DFT results

We ran r²SCAN, against HSE06's band edges on Cr on Ti's site in Ti2Sn3O10 (Cmm2) and found that its defect's donor level, below the conduction-band bottom is 2.40 eV, its defect's acceptor level, above the valence-band top is 1.77 eV and its defect's deepest level, from the nearer band edge is 1.77 eV.
We ran r²SCAN, against HSE06's band edges on a Niᵢ center in CoSb2-type IrN₂ and found that its defect's donor level, below the conduction-band bottom is 0.12 eV, its defect's acceptor level, above the valence-band top is 1.03 eV and its defect's deepest level, from the nearer band edge is 0.39 eV.
We ran r²SCAN, against HSE06's band edges on an Asᵢ center in Bi₂Ba₂O₅ (P2₁/c) and found that its defect's donor level, below the conduction-band bottom is 0.56 eV, its defect's acceptor level, above the valence-band top is 2.38 eV and its defect's deepest level, from the nearer band edge is 1.24 eV.
We ran r²SCAN, against HSE06's band edges on Ag on Zn's site in ZnMo2O7 (P21) and found that its defect's donor level, below the conduction-band bottom is 3.34 eV, its defect's acceptor level, above the valence-band top is 2.55 eV and its defect's deepest level, from the nearer band edge is 2.30 eV.